DFT results

Compound; Space group; Functional; Remark; Energy of mixing from Fr3HF2 and Fr3HBr2 in the P-3m1 structure [meV/atom]
Fr₃HBrF; #12; r2SCAN+SOC; doubtful: it includes the strain energy of another functional's geometry; 53.63